First-principles data

r2SCAN predicts that Rb3Ac3PuO8 in R-3m, rhombohedral has an electron mass (in the ab plane) of 6.8 m_e and an electron mass (along c) of 30 m_e.

r2SCAN predicts that Zn2GaPN4 in I-4, tetragonal has an electron mass (in the ab plane) of 0.30 m_e and an electron mass (along c) of 0.33 m_e.

r2SCAN gives Rb2Mo3O10 in C2/c, monoclinic an electron mass (along c) of 4.7 m_e, an electron mass (along b) of 37 m_e and an electron mass (normal to the bc plane) of 43 m_e.

r²SCAN+U predicts that RaW(PO4)2 in C2/m has an electron mass (along a) of 5.1 m_e and an electron mass (along b) of 12 m_e.

r²SCAN+rVV10 predicts that Li2Ba2SbP in P-6m2, hexagonal has an electron mass (in the ab plane) of 0.35 m_e and an electron mass (along c) of 0.84 m_e.

r²SCAN+rVV10 gives TcSO6F in P2_1/c, monoclinic an electron mass (along c) of 7.8 m_e and an electron mass (normal to the bc plane) of 20 m_e.

r2SCAN predicts that Li2CaHfSe4 in P2/m, monoclinic has an electron mass (along b) of 0.23 m_e, an electron mass (along [101]) of 0.80 m_e and an electron mass (at 3° from [10−1]) of 7.1 m_e.

r2SCAN predicts that AgMgHg2F8 in P-1, triclinic has an electron mass (at 23° from [1−10]) of 21 m_e.

r2SCAN gives Na3PuV2Se6 in C2/m, monoclinic an electron mass (at 9° from the normal to the bc plane) of 10 m_e, an electron mass (along b) of 12 m_e and an electron mass (at 9° from c) of 17 m_e.

r²SCAN+U predicts that BaSrLaWO6 in P-1 has an electron mass (at 22° from b) of 0.72 m_e, an electron mass (at 22° from the normal to the bc plane) of 0.90 m_e and an electron mass (at 2° from the normal to the ab plane) of 37 m_e.

r²SCAN+rVV10 gives C12H24CaCl2N6O7 in C2 an electron mass (along b) of 2.5 m_e, an electron mass (at 20° from c) of 5.7 m_e and an electron mass (at 20° from the normal to the bc plane) of 40 m_e.

r²SCAN+rVV10 predicts that Sr3S2Cl2 in C2/m, monoclinic has an electron mass (along b) of 0.37 m_e, an electron mass (at 9° from a) of 0.58 m_e and an electron mass (at 9° from the normal to the ab plane) of 3.8 m_e.

r²SCAN+U gives Ca2ZrMoO6 in P-1, triclinic an electron mass (at 4° from [110]) of 0.58 m_e and an electron mass (at 4° from [1−10]) of 0.66 m_e.

r2SCAN gives SrEuCu2S2F2 in P4mm, tetragonal an electron mass (in the ab plane) of 0.32 m_e and an electron mass (along c) of 0.45 m_e.

r2SCAN predicts that NaAlO2 in Pna2_1, orthorhombic has an electron mass (along a) of 0.44 m_e, an electron mass (along c) of 0.44 m_e and an electron mass (along b) of 0.45 m_e.

r2SCAN predicts that RbHPO3F in P2_1/c, monoclinic has an electron mass (at 3° from c) of 0.52 m_e, an electron mass (at 3° from the normal to the bc plane) of 0.53 m_e and an electron mass (along b) of 0.54 m_e.